According to PBEsol on HSE06 geometries, the S_Si defect in 4H-SiC in P63mc, hexagonal (4H polytype, charge -1, spin 1/2, on the quasi-cubic site of Si, about Cs symmetry, nucleus: S with 3 C at 1.87 to 1.92 Å, part of the defect, 1.91 Å from the atom with the most spin) (remark: the isotropic part lacks core polarization) has an isotropic hyperfine parameter a for ³³S of 615 MHz and a ³³S anisotropic hf interaction constant b (A_parallel = a_iso + 2b) of 6.92 MHz.
At the PBEsol on HSE06 geometries level, S_O–V_Ga in beta-Ga2O3 (charge 0, spin 1/2, on the Ga site with 4 O at a mean 1.84 Å and the O site with 3 Ga at a mean 1.87 Å, about C1 symmetry, nucleus: S with 1 O at 1.60 Å and 1 Ga at 2.30 Å, part of the defect and with the most spin) (remark: a lower, rearranged state exists; the isotropic part lacks core polarization) shows an isotropic hyperfine parameter a for ³³S of 105 MHz and a ³³S anisotropic hf interaction constant b (A_parallel = a_iso + 2b) of 54.5 MHz.